{"compound": "an O vacancy near the interface of amorphous La2O3 on amorphous HfO2", "system": "0.5 Å into the amorphous HfO2 from interface 1", "method": "DFT-r2SCAN", "remark": "one site in one model; the glass itself may hold the carrier; a lower structure may be missing; the same calculation in HSE06 missed its lab check", "thermodynamic charge-state transition energy (+2/+1) measured from the valence band top of amorphous La2O3 [eV]": 2.86}
{"compound": "interstitial H near the a-La2O3/a-SiO2 interface", "system": "z = 2.4 Å into a-SiO2 (z = 0 at interface 1), nearest bonded atoms 1 O at q = +1 and 1 Si at q = -1", "method": "TASK", "remark": "one site in one model; a metastable level in HSE06; includes a wider rearrangement of the stack; not converged with the cell's size; the same calculation in HSE06 missed its lab check", "thermodynamic charge-state transition energy (0/-1) measured from the valence band top of amorphous La2O3 [eV]": 1.51}